First-principles data

Within r²SCAN, the Σ11 (77-1)/(-5-57)[1-10] asymmetric tilt grain boundary in rock-salt MgO is found to have a closest Mg-Mg contact distance of 2.50 Å, a d_min(Mg-O) of 1.86 Å and a closest O-O contact distance of 2.68 Å.